orthorhombic Cu2GeSe3 [Imm2], -1% biaxial strain in the (010) plane | r²SCAN | unit cell dimension a: 3.947 Å | b lattice parameter: 11.81 Å | c: 5.482 Å | volumetric mass density: 5.673 g/cc | mean nearest-neighbor separation: 2.378 Å | min. Se–1NN distance: 2.372 Å [lab value: Cu2GeSe3 (Imm2): a = 5.589, c = 5.485 Å (298 K, on the paper's own axes); unstrained Cu2GeSe3 (Imm2): density 5.57 g/cm³]
ordered Sn0.5Ge0.5 [R-3m], -1% isotropic strain within the (0001) plane | r²SCAN | unit cell dimension a: 4.291 Å | c: 21.61 Å | volumetric mass density: 5.532 g/cc | mean nearest-neighbor separation: 2.615 Å | min. Sn–1NN distance: 2.648 Å | longest center-to-vertex distance in the Sn coordination polyhedron: 2.744 Å
Na2TlInBr4 [P2/m] | r²SCAN | unit cell dimension a: 7.566 Å | b lattice parameter: 4.369 Å | c: 7.995 Å | volumetric mass density: 4.534 g/cc | mean nearest-neighbor separation: 3.083 Å | angle between the a and c axes of the conventional cell: 108.4 degrees
Ga2PN [P4/mmm], -2.4% isotropic strain within the (001) plane | r²SCAN | unit cell dimension a: 3.276 Å | c: 4.809 Å | volumetric mass density: 5.933 g/cc | mean nearest-neighbor separation: 2.317 Å | min. P–1NN distance: 2.317 Å | longest center-to-vertex distance in the P coordination polyhedron: 2.405 Å
BaGaH5 [F-43m] | HSE06 | unit cell dimension a: 6.984 Å | volumetric mass density: 4.135 g/cc | mean nearest-neighbor separation: 1.966 Å
chalcopyrite zinc silicon phosphide [I-42d], uniaxial [110] strain of -1% | r²SCAN | unit cell dimension a: 5.350 Å | c: 10.51 Å | volumetric mass density: 3.430 g/cc | mean nearest-neighbor separation: 2.276 Å | min. P–1NN distance: 2.251 Å | longest center-to-vertex distance in the P coordination polyhedron: 2.360 Å [lab value: unstrained ZnSiP2 (chalcopyrite, I-42d): a = 5.4, c = 10.441 Å (298 K), density 3.35 g/cm³ (pycnometric)]
full-Heusler Fe2GaV | r²SCAN | unit cell dimension a: 5.663 Å | volumetric mass density: 8.498 g/cc | mean nearest-neighbor separation: 2.452 Å | min. Ga–1NN distance: 2.452 Å | longest center-to-vertex distance in the Ga coordination polyhedron: 2.452 Å [lab value: a = 5.776 Å (L2_1)]
ordered Sr0.2Ca0.8S [C2/m] | r²SCAN | unit cell dimension a: 13.53 Å | b lattice parameter: 4.077 Å | c: 9.996 Å | volumetric mass density: 2.826 g/cc | mean nearest-neighbor separation: 2.845 Å | angle between the a and c axes of the conventional cell: 119.5 degrees
GaAl2N3 [P4/nmm], 5 GPa | r²SCAN | unit cell dimension a: 2.881 Å | c: 12.26 Å | volumetric mass density: 5.409 g/cc | mean nearest-neighbor separation: 2.003 Å | min. N–1NN distance: 1.982 Å | longest center-to-vertex distance in the N coordination polyhedron: 2.157 Å
VRh [Cmcm] | r²SCAN | unit cell dimension a: 6.915 Å | b lattice parameter: 7.700 Å | c: 4.041 Å | volumetric mass density: 9.499 g/cc | mean nearest-neighbor separation: 2.508 Å
ordered Ga2Te1.5Se1.5 [P1], 2 GPa | r²SCAN | unit cell dimension a: 6.867 Å | b lattice parameter: 6.918 Å | c: 6.943 Å | volumetric mass density: 5.473 g/cc | mean nearest-neighbor separation: 2.439 Å | min. Ga–1NN distance: 2.336 Å
Ba4SiGeS4Se4 [Pm], uniaxial [010] strain of -1.5% | r²SCAN | unit cell dimension a: 7.008 Å | b lattice parameter: 6.776 Å | c: 9.071 Å | volumetric mass density: 4.447 g/cc | mean nearest-neighbor separation: 2.501 Å | min. Ba–1NN distance: 3.179 Å
magnesium metasilicate post-perovskite [Cmcm], uniaxial [010] strain of -2% | r²SCAN | unit cell dimension a: 2.687 Å | b lattice parameter: 8.898 Å | c: 6.680 Å | volumetric mass density: 4.175 g/cc | mean nearest-neighbor separation: 1.839 Å | min. Mg–1NN distance: 2.012 Å [lab value: unstrained MgSiO3 (enstatite, Pbca): density 3190 kg/m³]
NaMgAt3 [P6_3/mmc], 3 GPa | r²SCAN | unit cell dimension a: 7.963 Å | c: 6.666 Å | volumetric mass density: 6.144 g/cc | mean nearest-neighbor separation: 3.141 Å | average distance from the Mg site to its 8 nearest neighbors: 3.031 Å
In4N2PSb [P3m1], -1% isotropic strain within the (0001) plane | r²SCAN | unit cell dimension a: 3.885 Å | volumetric mass density: 6.084 g/cc | mean nearest-neighbor separation: 2.337 Å | min. In–1NN distance: 2.174 Å | (0001) out-of-plane strain: 0.986 %
Ga5PAs3Sb [R3m] | PBEsol | unit cell dimension a: 4.037 Å | c: 49.47 Å | volumetric mass density: 5.181 g/cc | mean nearest-neighbor separation: 2.441 Å | min. As–1NN distance: 2.433 Å | longest center-to-vertex distance in the As coordination polyhedron: 2.466 Å